DFT results

At the rev-vdW-DF2 level, Al(C2H5)F on the Al-terminated (100) surface of NiAl shows a shortest aluminum-aluminum bond from adsorbate to surface of 2.71 angstrom, a smallest bond length between F of the adsorbate and Al of the surface of 1.83 angstrom, a d(Al–C) in the adsorbate of 1.97 angstrom, a d(C–H) in the adsorbate of 1.10 angstrom, an intramolecular C–C bond length of the adsorbed species of 1.54 angstrom and a d(Al–F) in the adsorbate of 1.90 angstrom.
At the rev-vdW-DF2 level, Al(C2H5)3 adsorbate on D0₂₃-type ZrAl3(110), Al termination (remark: some starts fell apart, so it may be short-lived) shows a shortest aluminum-aluminum bond from adsorbate to surface of 2.64 angstrom, a smallest bond length between Al of the adsorbate and Zr of the surface of 2.97 angstrom, a smallest bond length between C of the adsorbate and Al of the surface of 2.15 angstrom, a r_max(Al–C), adsorbate-internal bonds of 2.37 angstrom and an intramolecular C–C bond length of the adsorbed species of 1.53 angstrom.
According to rev-vdW-DF2, AlH(CH3)2 adsorbed on Al-terminated RuAl(100) precovered with 1.9 tmm per nm² (1.07 nm² cell, tmm: trimethylenemethane) has a shortest aluminum-aluminum bond from adsorbate to surface of 2.59 angstrom, a smallest bond length between Al of the adsorbate and Ru of the surface of 2.66 angstrom, a smallest bond length between C of the adsorbate and Al of the surface of 2.32 angstrom, a smallest bond length between H of the adsorbate and Al of the surface of 1.75 angstrom, a r_max(Al–C), adsorbate-internal bonds of 2.09 angstrom and a d(Al–H) in the adsorbate of 1.76 angstrom.